Computed values

Task: estimate the ωB97M-V/SMD//B3LYP-D4 with no outer waters result for aqueous [Ge(C3H4O3)(OH)4]²⁻ (octahedral, singlet, ligand bound by 1 alcohol O and 1 carboxyl O; ligand, in any protonation state: L-lactate).
Answer: intrinsic atomic orbital (IAO) charge of the Ge atom 1.64 e, intrinsic atomic orbital charge on the L-lactate ligand -1.31 e, mean IAO partial charge on the OH ligands -0.58 e and maximum hydrogen IAO charge 0.380 e